PdP2S6 in C2, #5 by LDA -> me* 0.62 m_0
V3NbO10 in Pm, #6 by MS1 (remark: doubtful) -> me* 1.96 m_0
Al2Mg2Se3Te2 in P-3m1, #164, isolated sheet, 2-layer stack by r2SCAN+D3(BJ) -> me* 0.27 m_0
PbLa2O5 in Pbam, #55 by r2SCAN -> me* 0.33 m_0